Computed values

compound & system & method & density of states within about 0.2 eV of the Fermi level [states/eV per atom] \\
\hline
NbTi$_2$Ge$_6$ & (001) slab, t$_{film}$ ≈ 14 Å, surface ∥ parent {0001}_hex & optB88-vdW & 0.713 \\
Al$_3$CoLa$_3$Si$_2$ & (10$\bar{1}$0) slab, approximately 12 Å thick, indexed in the ordered unit cell, with Lu on the outermost La sites & r2SCAN & 0.495 \\